Computed values

crystal, system, functional, remark, "O 1s BE (vs. E_vac of the adsorbate-free surface, one-point calibration to experiment) [eV]", oxygen 1s core-electron binding energy shift (ΔCEBE) from the same level in the substrate [eV]
(101) face of alpha-cristobalite SiO2 carrying 4.9 hydroxyls per square nanometre as single silanols, "surface O atom (bonded to H and Si, and to Y of the adsorbate; donating an H bond to O; 0.1 Å above the adsorbate-free surface's top heavy atom) beside intact adsorbed Y(EtCp)3, at a coverage of 0.61/nm²", PBEsol ΔSCF on r2SCAN+rVV10 geometries, "its lab check passed, but had no case like this", 538.52, 0.58